First-principles data

| Formula | Case | Method | Remark | Net Bader charge on the adsorbate [e] | Work function change on adsorption [eV] | Highest harmonic wavenumber of the adsorbate [cm-1] |
|---|---|---|---|---|---|---|
| adsorbed CH3OH on Mo(110) with preadsorbed I at 5.3 atoms/nm² | slab cell with a surface area of 1.12 nm² | rev-vdW-DF2 | the layer rearranges into a higher form than its reference, and a lower one may exist | -0.02 | -0.38 | 3493 |